Computed values

orthorhombic SiC₂O₆ in C222, orthorhombic
functional: DFT (r2SCAN)
remark: doubtful: it includes the strain energy of another functional's geometry
ΔE_mix vs. P6222 SiO₂ and P6222 CO₂: -3.961 meV atom⁻¹